LiH₄N₃C₃O₄ (P1̄) by PBE+D3(BJ) (remark: doubtful) -> hole conductivity effective mass (directional harmonic mean) 5.336 mₑ
Hf₂SnO₆, 2D sheet by DFT (PBE) (remark: doubtful) -> hole conductivity effective mass (directional harmonic mean) 3.670 mₑ
SnGeBi₄Te₈ (P1̄) by rVV10 -> hole conductivity effective mass (directional harmonic mean) 0.104 mₑ
YAl₃F₁₂ (Im3̄m) by DFT (PBEsol) (remark: doubtful) -> hole conductivity effective mass (directional harmonic mean) 4.532 mₑ
YInSi2O7 (C2) by DFT (PBEsol) -> hole conductivity effective mass (directional harmonic mean) 2.567 mₑ
Sc₂OSSe (P6₃mc) by DFT-LDA -> hole conductivity effective mass (directional harmonic mean) 0.417 mₑ
2H-WSSe, 2D sheet, 3-layer stack by DFT-LDA -> hole conductivity effective mass (directional harmonic mean) 1.045 mₑ
ZrSnS4 (P2/m), sheet, 1 layer by rev-vdW-DF2 (remark: doubtful: the gap is so narrow that the bands may be inverted) -> hole conductivity effective mass (directional harmonic mean) 0.333 mₑ